Calculated properties

compound & space group & system & method & remark & change in relaxed work of separation per Ag atom (bulk-to-surface segregation energy, negative if embrittling) [eV] & change in relaxed work of separation ΔW$_{sep}$/W$_{sep}$,0 relative to the pure crystal [%] \\
\hline
Cu & Fm-3m & cleavage through a sheet of Ag on Cu sites in the (111) plane, 6.03 Ag per nm² or 1 per 3 primitive cells of the plane, neutral cell, cut between atomic planes 2.06 Å apart & DFT (r2SCAN) & this method missed its lab check & -0.56 & -17.1 \\